Calculated properties

## ordered IrAl0.5In0.5O4 (P-1, triclinic)
mBEEF results
DOS near E_F (about ±0.4 eV): 0.428 states/eV per atom
enthalpy of mixing ΔH_mix from the P21/c end members IrInO4 and IrAlO4: 26.33 meV per atom

## majindeite (Mo3Mg2O8), Mn-for-Mg substitution (4-fold site), 1 in 4
r2SCAN+rVV10 results
remark: doubtful: it includes the strain energy of another functional's geometry
ΔE_sub: 1.28 eV

## Ni3Pt5Pd6Al2 (C2)
HSE results
remark: doubtful: it includes the strain energy of another functional's geometry
enthalpy of mixing ΔH_mix from the I4/mmm end members Pt4Pd3Al and Ni4Pd3Al: -83.38 meV per atom

## ScPoBr (Pmmn, orthorhombic), freestanding sheet, 1 layer
HSE06+D3 results
cleavage energy: 0.18 J/m2

## CuIrMg4 (P4/mmm, tetragonal), neutral Cu-on-Mg antisite (13-fold site), 24-atom cell
r2SCAN+SOC results
DOS near E_F (about ±0.4 eV): 0.314 states/eV per atom

## Cu4NiPt4, (001)-oriented film, about 7 Å thick (on the ordered crystal's own axes)
WC results
DOS near E_F (about ±0.2 eV): 1.056 states/eV per atom

## ordered Ta0.125Nb0.875As0.375P0.625 (C2, monoclinic), Mo-for-Nb substitution (site 2 of 4), 1 in 14
GGA-PBEsol results
theoretical highest occupied to lowest unoccupied eigenvalue gap: 0.000 eV

## Au4MgSr2Ge3 (C222, orthorhombic), Ga-for-Ge substitution (4-fold site), 1 in 9
HSE results
DOS near E_F (about ±0.4 eV): 0.364 states/eV per atom

## ZnSrGe (P-6m2, hexagonal)
HSE results
DOS near E_F (about ±0.4 eV): 0.244 states/eV per atom

## ordered Sn0.5Ge0.5SSe (P3m1, trigonal)
r2SCAN+D3(BJ) results
lattice constant a: 3.626 Å
lattice parameter c: 12.08 Å

## ordered In0.5Al0.5P0.5As0.5 (I2_12_12_1, orthorhombic), neutral Al-site vacancy, 32-atom cell
HSE results
theoretical maximum gap around the Fermi energy: 1.480 eV
theoretical highest occupied to lowest unoccupied eigenvalue gap: 0.000 eV

## zinc-blende ZnS, Si-for-S substitution, 1 in 16
PET-OMat-S (machine-learned potential) results
ΔE_sub: 4.35 eV

## (100)-oriented W2B3 surface (Imm2, orthorhombic), 7.6 Å film
N12 results
DOS near E_F (about ±0.2 eV): 0.327 states/eV per atom

## MgLaCoAl2 (P4/mmm), Ni substituting for Co, 1 in 8
r²SCAN results
lattice constant a: 4.579 Å
lattice parameter c: 4.762 Å
mean distance between the dopant and its 6 nearest neighbours: 2.338 Å
ΔV/V (per-atom volumes): 0.275 %

## Co2Rh3La2B4 (Fmmm, orthorhombic), neutral B-on-Co antisite, 33-atom cell, from the pure elements
HSE results
remark: doubtful: it includes the strain energy of another functional's geometry
defect formation energy: 1.65 eV

## HfTiSi2O8 (Imm2)
DFT-LDA results
remark: doubtful: it includes the strain energy of another functional's geometry
heat of formation: -3.27 eV atom⁻¹